| crystal | space group | case | functional | remark | result |
|---|---|---|---|---|---|
| diffusion of the pair of substitutional P and a vacancy on Co sites along the Σ5 (310)[001] symmetric tilt grain boundary in fluorite CoSi2 | - | - | RPBE | not checked against measurements; the defect's lowest form includes an antisite, and might come apart; a path might leave an antisite behind; a lower path may exist | migration energy barrier in the [001] direction 3.74 eV; migration energy barrier in the [1-30] direction 4.31 eV; lowest-direction migration energy relative to bulk 1.79 eV; migration barrier in the easiest direction minus the bulk's, plus the segregation energy -0.56 eV |
| diffusion of the pair of substitutional C and a vacancy on Si sites along the (211) twin boundary in C11b WSi2 | - | - | r2SCAN meta-GGA | not checked against measurements | migration energy barrier in the [1-20] direction 1.52 eV; migration energy barrier in the [21-5] direction 1.52 eV; lowest-direction migration energy relative to bulk -0.21 eV |
| transport of a substitutional S atom with an accompanying vacancy on the Ru sublattice along the Σ3 (112)[1-10] symmetric tilt grain boundary of CsCl-prototype RuAl | - | - | r2SCAN meta-GGA | not checked against measurements; the defect's lowest form includes an antisite, and might come apart; a path might leave an antisite behind | migration energy barrier in the [1-10] direction 2.41 eV; migration energy barrier in the [11-1] direction 2.70 eV; lowest-direction migration energy relative to bulk 0.24 eV; migration barrier in the easiest direction minus the bulk's, plus the segregation energy -0.43 eV |
| diffusion of the interstitial H along the coincidence interface of Al3Sc(111) with Ru(0001) | - | 3:13 surface unit cells, twist angle 16.1°, in-plane strain in Ru of 2.7% and 2.7% | r2SCAN meta-GGA | this method missed its lab check; an idealized interface | migration energy barrier in the [10-1] direction 0.39 eV; migration energy barrier in the [-12-1] direction 0.39 eV; lowest-direction migration energy relative to bulk 0.24 eV; migration barrier in the easiest direction minus the bulk's, plus the segregation energy -0.41 eV |
| purple plague | Fm-3m, no. 225 | Ti diffusion by exchange with a vacancy, on the Al sublattice, in a pair with one Al vacancy | RPBE on r²SCAN geometries | not checked against measurements; activation energies built on it missed their lab check | migration energy for three-dimensional diffusion 0.93 eV; maximum saddle-point energy of the dopant-moving jumps, with the lowest dopant–vacancy pair as zero 0.86 eV |
| niobium trialuminide | I4/mmm, no. 139 | Pt diffusion by exchange with a vacancy, on the Al sublattice, in a pair with one Al vacancy | PBEsol on r²SCAN geometries | not checked against measurements; activation energies built on it missed their lab check | migration energy for three-dimensional diffusion 2.17 eV; maximum saddle-point energy of the dopant-moving jumps, with the lowest dopant–vacancy pair as zero 2.17 eV |
| Ti2AlC | P6_3/mmc, no. 194 | Cd diffusion by exchange with a vacancy, on the Al sublattice, in a pair with one Al vacancy | optB86b-vdW on r²SCAN geometries | not checked against measurements; activation energies built on it missed their lab check | E_m in the (001) plane 0.79 eV; maximum saddle-point energy of the dopant-moving jumps, with the lowest dopant–vacancy pair as zero 0.54 eV |
| tungsten mononitride | Pm-3m, no. 221 | Y interstitial migration | optB86b-vdW on r²SCAN geometries | not checked against measurements | migration energy for three-dimensional diffusion 6.37 eV; highest saddle-point energy along the Y diffusion path relative to bulk Y 6.43 eV |
| diffusion of the Cu self-interstitial along the coincidence interface of Al-terminated θ-CuAl2(001) with N-terminated WC-type TaN(0001) | - | coincidence-site match of 3:15 surface cells, θ = 15°, TaN strain 0.1%, -3.7% | DFT (PBEsol) | the same calculation in r2SCAN missed its lab check; an idealized interface | migration energy barrier in the [010] direction 1.19 eV; migration energy barrier in the [-100] direction 1.19 eV; lowest-direction migration energy relative to bulk 0.51 eV; migration barrier in the easiest direction minus the bulk's, plus the segregation energy -0.77 eV |
| Mo2C | Pbcn | Y migration by the vacancy mechanism, on Mo's site, paired with a vacancy of Mo, axes a < c < b | optB86b-vdW on r²SCAN geometries | not checked against measurements; activation energies built on it missed their lab check | diffusion barrier along [001] 3.48 eV; upper bound on the migration barrier for three-dimensional diffusion 3.61 eV; maximum saddle-point energy of the dopant-moving jumps, with the lowest dopant–vacancy pair as zero 2.98 eV |
| Ti2CN | I4_1/amd, no. 141 | Ir diffusion by exchange with a vacancy, alloy with ordered site occupancy, diffusing atom at a Ti lattice site, forming a pair with a missing Ti atom | r2SCAN meta-GGA | not checked against measurements; activation energies built on it missed their lab check | migration energy for three-dimensional diffusion 4.11 eV; maximum saddle-point energy of the dopant-moving jumps, with the lowest dopant–vacancy pair as zero 2.99 eV |
| silver | Fm-3m, no. 225 | Si diffusion by exchange with a vacancy, on the Ag sublattice, in a pair with one Ag vacancy | RPBE on r²SCAN geometries | not checked against measurements | migration energy for three-dimensional diffusion 0.37 eV; maximum saddle-point energy of the dopant-moving jumps, with the lowest dopant–vacancy pair as zero 0.37 eV; binding energy of the solute–vacancy pair (positive values mean binding) 0.08 eV |
| diffusion of the pair of substitutional Mg and a vacancy on Si sites along the Σ11 (113)[1-10] symmetric tilt grain boundary in fluorite NiSi2 | - | - | DFT (PBEsol) | not checked against measurements | migration energy barrier in the [1-10] direction 2.09 eV; migration energy barrier in the [33-2] direction 2.75 eV; lowest-direction migration energy relative to bulk 0.84 eV; migration barrier in the easiest direction minus the bulk's, plus the segregation energy -0.44 eV |
| indium phosphide | - | Au interstitial migration, path: the lowest for long-range travel, charge +1 | DFT (PBEsol) | - | E_m 0.59 eV |
| diffusion of the interstitial C along the Σ3 (112)[1-10] symmetric tilt grain boundary in CsCl-type RhAl | - | - | RPBE | not checked against measurements | migration energy barrier in the [1-10] direction 1.47 eV; migration energy barrier in the [11-1] direction 1.51 eV; lowest-direction migration energy relative to bulk 0.99 eV; migration barrier in the easiest direction minus the bulk's, plus the segregation energy -0.82 eV |
| Zr | P63/mmc | Os migration by the vacancy mechanism, on Zr's site, paired with a vacancy of Zr | r2SCAN meta-GGA | not checked against measurements | E_m in the (001) plane 1.18 eV; upper bound on the migration barrier for three-dimensional diffusion 1.42 eV; maximum saddle-point energy of the dopant-moving jumps, with the lowest dopant–vacancy pair as zero 1.18 eV; binding energy of the solute–vacancy pair (positive values mean binding) 0.36 eV |
| diffusion of the pair of substitutional Sb and a vacancy on Si sites along the (103)[010] symmetric tilt grain boundary in C11b MoSi2 | - | - | DFT (PBEsol) | not checked against measurements | migration energy barrier in the [010] direction 1.61 eV; migration energy barrier in the [-301] direction 2.40 eV; lowest-direction migration energy relative to bulk 0.63 eV; migration barrier in the easiest direction minus the bulk's, plus the segregation energy -0.65 eV |
| Ta4N5 | I4/m, no. 87 | vanadium interstitial migration | PBEsol on r²SCAN geometries | not checked against measurements | diffusion barrier along [001] 5.18 eV; upper bound on the migration barrier for three-dimensional diffusion 5.63 eV; highest saddle-point energy along the V diffusion path relative to bulk V 5.21 eV |
| vanadium nitride | P-6m2, no. 187 | Mn diffusion by exchange with a vacancy, substituting for V, as a complex with a vacant V site | RPBE on r²SCAN geometries | not checked against measurements; activation energies built on it missed their lab check | E_m in the (001) plane 2.28 eV; upper bound on the migration barrier for three-dimensional diffusion 2.53 eV; maximum saddle-point energy of the dopant-moving jumps, with the lowest dopant–vacancy pair as zero 1.87 eV |
| diffusion of the interstitial N along the (101)[010] symmetric tilt grain boundary in θ-CuAl2 | - | - | r2SCAN meta-GGA | not checked against measurements; a lower structure of the clean boundary exists | migration energy barrier in the [010] direction 2.65 eV; migration energy barrier in the [-101] direction 2.65 eV; lowest-direction migration energy relative to bulk 0.87 eV; migration barrier in the easiest direction minus the bulk's, plus the segregation energy 0.36 eV |
| diffusion of the O vacancy along the Σ3 (112)[1-10] symmetric tilt grain boundary in rock-salt MgO | - | charge state 0 | DD-PBE0 | the same calculation in r2SCAN missed its lab check | migration energy barrier in the [1-10] direction 2.93 eV; migration energy barrier in the [11-1] direction 2.93 eV |
| ScAl | Pm-3m | Pt migration by the vacancy mechanism, on Sc's site, paired with a vacancy of Sc | RPBE on r²SCAN geometries | not checked against measurements; the whole cell distorts, so it may depend on the cell's size; an upper bound; activation energies built on it missed their lab check | migration energy for three-dimensional diffusion 0.98 eV; maximum saddle-point energy of the dopant-moving jumps, with the lowest dopant–vacancy pair as zero 0.88 eV |
| niobium nitride | P-6m2, no. 187 | Sn diffusion by exchange with a vacancy, on the Nb sublattice, in a pair with one Nb vacancy | optB86b-vdW on r²SCAN geometries | not checked against measurements; activation energies built on it missed their lab check | E_m in the (001) plane 3.19 eV; upper bound on the migration barrier for three-dimensional diffusion 3.36 eV; maximum saddle-point energy of the dopant-moving jumps, with the lowest dopant–vacancy pair as zero 1.24 eV |
| aluminum | Fm-3m, no. 225 | Li diffusion by exchange with a vacancy, on the Al sublattice, in a pair with one Al vacancy | PBEsol on r²SCAN geometries | not checked against measurements | migration energy for three-dimensional diffusion 0.67 eV; maximum saddle-point energy of the dopant-moving jumps, with the lowest dopant–vacancy pair as zero 0.54 eV; binding energy of the solute–vacancy pair (positive values mean binding) -0.03 eV |